Simulation summary

OH-terminated α-cristobalite SiO$_2$(101) with 4.9 single Si-OH groups per nm², loss peak (mostly the umbrella of CH3 bonded to Si) in the infrared difference spectrum (after less before, reacting groups only, field normal to the surface, 20 cm-1 line width) of the step O-SiMe3* + AlMe3 → O-AlMe2* + SiMe4 (earlier: SiMe3(NMe2) binds at O-H and loses NMe2 as HNMe2), 1.6 nm² cell by r2SCAN+rVV10 (remark: not checked against measurements; the product may have lower forms) => infrared intensity lost (per cell, as that of one line of the same height) 15 km/mol